| formula | symmetry | functional | remark | net moment [μB per atom] |
|---|---|---|---|---|
| Tl2GeBr6 | Fm-3m, No. 225 | HSE06+D3 | - | 0.00 |
| Cs3Ag3F13 | P-1 | r²SCAN+rVV10 | the magnetic order is undecided | 0.00 |
| Cs3KSiS4 | R3m | PBE | - | 0.00 |
| SrCaBr4 | P2/c, No. 13 | optB88-vdW | - | 0.00 |
| Ir5Cd2ZnB2 | P4/mbm | PBE | - | 0.00 |
| YIrPtSnSi | P4/nmm | r2SCAN | - | 0.00 |
| NaHgIn | P63/mmc, No. 194 | r2SCAN | - | 0.00 |
| Au3SBr | R3m, No. 160 | vdW-DF3-opt2 | - | 0.00 |
| LiPO2F2 | Cmcm, No. 63 | r²SCAN+rVV10 | - | 0.00 |
| Si2CS2 | I-4m2, No. 119 | HSEsol | - | 0.00 |
| CeRhAs | Pnma | r2SCAN | - | 0.00 |
| Be2MnO3 | Cc, No. 9 | r²SCAN+U | - | 0.00 |
| NaSr2LaSe4 | I4/mmm, No. 139 | r2SCAN | - | 0.00 |
| MnF2 | Fd-3m | r2SCAN | - | 1.67 |
| Ba2PbSnO6 | Fm-3m, No. 225 | r2SCAN | - | 0.00 |
| Tm2PtGe6 | Amm2, No. 38 | r2SCAN | 4f moments left out | 0.00 |
| defect chalcopyrite ZnAl2Se4 | - | r2SCAN | - | 0.00 |
| AgZn2InS4 | I-4, No. 82 | r²SCAN+rVV10 | - | 0.00 |
| Li5Lu5Mg2O12 | I-4m2, No. 119 | r²SCANh | - | 0.00 |
| Ba2Zr3Ti2O9 | P4/mmm, No. 123 | r2SCAN | - | 0.00 |
| HgCdSe2 | P3221, No. 154 | r2SCAN | - | 0.00 |
| K2AgAuS2 | Pmma, No. 51 | r2SCAN | - | 0.00 |
| NaNiZr2F11 | C2/m, No. 12 | PBE | - | 0.00 |
| Li3LaAs2 | P-3m1, No. 164 | PBE | - | 0.00 |
| CaMgCu2As2 | R-3m, No. 166 | r2SCAN | - | 0.00 |
| TaNb4SiB2 | I4/mcm, No. 140 | r2SCAN | - | 0.00 |
| Lu2BiO | P4/nmm, No. 129 | HSE06 | - | 0.00 |
| SiH2F2 | P41212, No. 92 | r²SCAN+D4 | - | 0.00 |
| Li7Pt2As3 | Imm2, No. 44 | r2SCAN | - | 0.00 |
| CsLiGa2Br6 | R3 | r²SCAN+rVV10 | - | 0.00 |
| 1T-NbSe2 | P-3m1, No. 164 | r²SCAN+rVV10 | - | 0.00 |
| BAsO3 | Cc | r2SCAN | - | 0.00 |